According to r2SCAN meta-GGA, Na3ScV2O8 (space group Pnnm, no. 58) has a modulus of elasticity in shear of 44 GPa and a Young's modulus (Y) of 112 GPa.
At the HSE06 hybrid DFT level, RaBa3SrO(O2)4 (space group P4/nmm, no. 129) shows a computed smallest direct band-gap energy E_g,dir of 3.70 eV.